Calculated properties

compound  space group  theory  result
irarsite (AsIrS)  #198  DFT (r2SCAN)  maximum longitudinal piezoelectric stress coefficient 0.09 C m⁻²; highest longitudinal piezoelectric charge constant d 0.4 pC/N; largest shear component of the piezoelectric strain tensor 0.8 pC/N; magnitude of the piezoelectric charge constant under hydrostatic pressure 0.0 pC/N; max. longitudinal piezo voltage constant g 3.0 mV m/N; highest electromechanical coupling constant K² (thickness mode) 0.0 %
MgO9P3  #9  r2SCAN and HSE06  maximum longitudinal piezoelectric stress coefficient 0.35 C m⁻²; highest longitudinal piezoelectric charge constant d 4.0 pC/N; largest shear component of the piezoelectric strain tensor 10.1 pC/N; magnitude of the piezoelectric charge constant under hydrostatic pressure 9.1 pC/N; max. longitudinal piezo voltage constant g 39.1 mV m/N; highest electromechanical coupling constant K² (thickness mode) 1.7 %
cesium chlorate  #160  DFT (r2SCAN)  maximum longitudinal piezoelectric stress coefficient 0.14 C m⁻²; highest longitudinal piezoelectric charge constant d 6.3 pC/N; largest shear component of the piezoelectric strain tensor 11.3 pC/N; magnitude of the piezoelectric charge constant under hydrostatic pressure 5.2 pC/N; max. longitudinal piezo voltage constant g 133 mV m/N; highest electromechanical coupling constant K² (thickness mode) 1.5 %
hexagonal barium chloride  -  r2SCAN+rVV10 and r2SCAN  maximum longitudinal piezoelectric stress coefficient 0.40 C m⁻²; highest longitudinal piezoelectric charge constant d 12.8 pC/N; largest shear component of the piezoelectric strain tensor 25.5 pC/N; magnitude of the piezoelectric charge constant under hydrostatic pressure 0.0 pC/N; max. longitudinal piezo voltage constant g 143 mV m/N; highest electromechanical coupling constant K² (thickness mode) 3.2 %
Bi2GeO5  #8  DFT (r2SCAN)  maximum longitudinal piezoelectric stress coefficient 1.56 C m⁻²; highest longitudinal piezoelectric charge constant d 76.8 pC/N; largest shear component of the piezoelectric strain tensor 185 pC/N; magnitude of the piezoelectric charge constant under hydrostatic pressure 23.9 pC/N; max. longitudinal piezo voltage constant g 409 mV m/N; highest electromechanical coupling constant K² (thickness mode) 29.1 %
Ga2GeMgN4  #121  DFT (r2SCAN)  maximum longitudinal piezoelectric stress coefficient 0.55 C m⁻²; highest longitudinal piezoelectric charge constant d 1.9 pC/N; largest shear component of the piezoelectric strain tensor 4.2 pC/N; magnitude of the piezoelectric charge constant under hydrostatic pressure 0.0 pC/N; max. longitudinal piezo voltage constant g 22.5 mV m/N; highest electromechanical coupling constant K² (thickness mode) 1.0 %
vanadium dioxyfluoride  #9  DFT (r2SCAN)  maximum longitudinal piezoelectric stress coefficient 4.10 C m⁻²; highest longitudinal piezoelectric charge constant d 44.0 pC/N; largest shear component of the piezoelectric strain tensor 89.6 pC/N; magnitude of the piezoelectric charge constant under hydrostatic pressure 26.3 pC/N; max. longitudinal piezo voltage constant g 296 mV m/N; highest electromechanical coupling constant K² (thickness mode) 47.0 %
Ag3SF  R3  DFT (r2SCAN)  maximum longitudinal piezoelectric stress coefficient 0.91 C m⁻²; highest longitudinal piezoelectric charge constant d 28.7 pC/N; largest shear component of the piezoelectric strain tensor 55.7 pC/N; max. longitudinal piezo voltage constant g 239 mV m/N; highest electromechanical coupling constant K² (thickness mode) 10.6 %; maximum thickness-shear-mode (TSM) coupling coefficient k² 13.7 %
ordered MgTe0.75Se0.25  #160  r2SCAN+rVV10 and r2SCAN  maximum longitudinal piezoelectric stress coefficient 0.21 C m⁻²; highest longitudinal piezoelectric charge constant d 4.9 pC/N; largest shear component of the piezoelectric strain tensor 8.2 pC/N; magnitude of the piezoelectric charge constant under hydrostatic pressure 0.3 pC/N; max. longitudinal piezo voltage constant g 75.8 mV m/N; highest electromechanical coupling constant K² (thickness mode) 1.0 %
F6GaInMn  #149  r2SCAN+U and HSE06  maximum longitudinal piezoelectric stress coefficient 0.32 C m⁻²; highest longitudinal piezoelectric charge constant d 14.5 pC/N; largest shear component of the piezoelectric strain tensor 30.1 pC/N; magnitude of the piezoelectric charge constant under hydrostatic pressure 0.0 pC/N; max. longitudinal piezo voltage constant g 150 mV m/N; highest electromechanical coupling constant K² (thickness mode) 1.6 %
ordered Hg0.5Zn0.5Se  #122  r2SCAN+rVV10 and r2SCAN  maximum longitudinal piezoelectric stress coefficient 0.32 C m⁻²; highest longitudinal piezoelectric charge constant d 5.5 pC/N; largest shear component of the piezoelectric strain tensor 9.6 pC/N; magnitude of the piezoelectric charge constant under hydrostatic pressure 0.0 pC/N; max. longitudinal piezo voltage constant g 38.3 mV m/N; highest electromechanical coupling constant K² (thickness mode) 0.7 %
MnFe3Te4  Cm  r2SCAN+U and HSE06  maximum longitudinal piezoelectric stress coefficient 0.12 C m⁻²; highest longitudinal piezoelectric charge constant d 3.6 pC/N; largest shear component of the piezoelectric strain tensor 5.7 pC/N; magnitude of the piezoelectric charge constant under hydrostatic pressure 1.0 pC/N; max. longitudinal piezo voltage constant g 44.9 mV m/N; highest electromechanical coupling constant K² (thickness mode) 0.4 %